DFT results

| compound | space group | case | method | remark | maximum zone-center phonon frequency (no LO-TO splitting) [cm^-1] |
|---|---|---|---|---|---|
| Y3PdAg2 | P4/mmm | at 1 GPa | DFT-PBEsol | without LO-TO splitting | 167 |
| Zn3Mg3S5Se | No. 156 | - | DFT (r2SCAN) | without LO-TO splitting | 407 |
| GaNi2Hf3 | No. 123 | - | DFT-PBEsol | without LO-TO splitting | 194 |
| ordered Ba0.5Sr0.5Ni2 | No. 71 | - | DFT-PBEsol | without LO-TO splitting | 282 |